- Y2Cu2O2TeSe (space group P4mm): r2SCAN meta-GGA (remark: signs depend on the cell's orientation) piezoelectric stress constant (e15) 0.15 C/m2, piezoelectric stress constant (e31) 0.04 C/m2, piezoelectric stress constant (e33) 0.21 C/m2
- CsGaS2-mC16 (space group C2/c): r2SCAN+rVV10 and r2SCAN vibrational frequency with the highest IR intensity 283 cm^-1, IIR of the strongest band 517 km/mol, summed IR intensity ΣI_IR 884 km/mol, highest longitudinal-optic (LO) polar mode frequency 381 cm^-1
- SrFe(PO4)F2 (space group P21/c): r2SCAN+U total magnetic moment per atom 0.0 μ_B/atom
- ZnScGaO4 (space group R3m), at 600 K: r2SCAN meta-GGA phononic part of the thermal conductivity 6.6 W m-1 K-1, κL (isotopically pure) 6.6 W m-1 K-1, phonon thermal conductivity for a grain size of 100 nm 4.6 W m-1 K-1, thermal diffusivity α (lattice only) 1.9 mm²/s, constant-volume heat capacity 3.42 MJ/(m³ K), anharmonic linewidth/frequency (heat-capacity-weighted, %) 4.5
- Yb2Ge2O7 (space group Fd-3m), at 300 K: r2SCAN meta-GGA wavenumber below which vibrational modes carry 50% of the heat current 61 cm^-1, wavenumber below which vibrational modes carry 90% of the heat current 222 cm^-1
- trigonal Mo3 S2 Se4 (space group P3m1, #156): HSE06 hybrid DFT ε∞ 11.7, optical index n 3.41, linear birefringence 1.540, reflectance in the transparent region below the gap 0.299, clamped-ion polarisability 34.1 Å³ per formula unit
- KYP4O12 (space group P21): r2SCAN meta-GGA (remark: signs depend on the cell's orientation) purely electronic Pockels coefficient r43 -0.15 pm/V, purely electronic Pockels coefficient r32 -0.15 pm/V, purely electronic Pockels coefficient r22 0.17 pm/V, purely electronic Pockels coefficient r41 0.06 pm/V, purely electronic Pockels coefficient r12 -0.06 pm/V, purely electronic Pockels coefficient r52 0.06 pm/V
- orthorhombic Er1 Ga2 Ni1 (space group Cmcm, #63): r2SCAN meta-GGA largest phonon frequency in the Brillouin zone 247 cm^-1, average phonon frequency ⟨ω⟩ 150 cm^-1, Debye temperature from the mean phonon frequency 287 K, max. phononic bandgap width 0 cm^-1, zero-point energy correction 27.8 meV/atom, constant-volume specific heat capacity at 298 K 0.260 kJ/(kg K)